Computed values

Mg₄Pt₂Zn (R3̄m) was studied in r²SCAN, where its E_f equals -0.64 eV/atom.
PdIr2O6 (P321) was studied in r²SCAN, where its E_f equals -0.73 eV/atom.
Within r2SCAN+rVV10, C₁₀H₈N₁₂O₂Zn₂ (C2/c) is found to have an E_f of -0.13 eV/atom.
Within r2SCAN+rVV10, CsK₂RuCl₈ (P2/m) is found to have an E_f of -1.54 eV/atom.